First-principles data

optB88-vdW on rev-vdW-DF2 geometries gives an ordered monolayer of the thiol C2H6S (R-SH → RS* + ½ H2, R = ethyl) on bare TiN(100) surface (3.74 molecules per nm², 1 per cell) (remark: this kind of calculation missed its lab check; such changes were mostly too negative; noisy by about 0.05 eV) a ΔΦ of 0.88 eV.
r²SCAN+rVV10 on rev-vdW-DF2 geometries gives an ordered monolayer of the phosphonic acid C18H39O3P (R-PO(OH)2 → RPO3H* + H*, R = octadecyl, H* on a surface anion) on TiO2(101) (anatase, clean surface) (3.45 molecules per nm², 2 per cell) (remark: this kind of calculation missed its lab check; such changes were mostly too negative) a change in work function after coating, taken as the vacuum-level step with band bending neglected of -1.28 eV.
rev-vdW-DF2 gives an ordered monolayer of the sulfonic acid C12H26O3S (R-SO3H → RSO3* + ½ H2, R = dodecyl) on clean Cu(111) (4.55 molecules per nm², 1 per cell) (remark: this kind of calculation missed its lab check; such changes were mostly too negative) a ΔΦ of -1.45 eV.
optB88-vdW on rev-vdW-DF2 geometries gives an ordered monolayer of the amine C8H19N (R-NH2 → RNH2*, R = octyl) on bare Cu2O(111) (4.84 molecules per nm², 3 per cell) (remark: this kind of calculation missed its lab check; such changes were mostly too negative; a non-stoichiometric surface may be more stable; not every molecule is bonded to the surface; includes a rearrangement of the surface) a change in work function after coating, taken as the vacuum-level step with band bending neglected of -2.56 eV.
r²SCAN+rVV10 on rev-vdW-DF2 geometries gives an ordered monolayer of the carboxylic acid C19H38O2 (R-COOH → RCOO* + ½ H2, R = octadecyl) on clean Mo(110) (3.58 molecules per nm², 1 per cell) (remark: this kind of calculation missed its lab check; such changes were mostly too negative; a carboxylate has bent over, and binds through its carbon too) a ΔΦ of -0.95 eV.
rev-vdW-DF2 gives an ordered monolayer of the carboxylic acid C19H38O2 (R-COOH → RCOO* + ½ H2, R = octadecyl) on clean W(110) (4.72 molecules per nm², 1 per cell) (remark: this kind of calculation missed its lab check; such changes were mostly too negative) a ΔΦ of -2.22 eV.
BEEF-vdW on rev-vdW-DF2 geometries gives an ordered monolayer of the amine C8H19N (R-NH2 → RNH2*, R = octyl) on clean (001) surface of monoclinic WO3 (1.84 molecules per nm², 1 per cell) (remark: this kind of calculation missed its lab check; such changes were mostly too negative) a change in work function after coating, taken as the vacuum-level step with band bending neglected of -1.25 eV.
r²SCAN+rVV10 on rev-vdW-DF2 geometries predicts that an ordered monolayer of the carboxylic acid C3H6O2 (R-COOH → RCOO* + H*, R = ethyl, H* on a surface anion) on clean alpha-Al2O3 (0001) (3.41 molecules per nm², 2 per cell) (remark: this kind of calculation missed its lab check; such changes were mostly too negative; a surface atom has sunk, which raises the work function, and another form may be as low) has a change in work function after coating, taken as the vacuum-level step with band bending neglected of 0.44 eV.
r²SCAN+rVV10 on rev-vdW-DF2 geometries gives an ordered monolayer of the thiol C10H5F17S (R-SH → RS* + H*, R = 1H,1H,2H,2H-perfluorodecyl, H* on a surface anion) on bare monoclinic HfO2(001) (1.9 molecules per nm², 1 per cell) (remark: this kind of calculation missed its lab check; such changes were mostly too negative) a change in work function after coating, taken as the vacuum-level step with band bending neglected of -0.26 eV.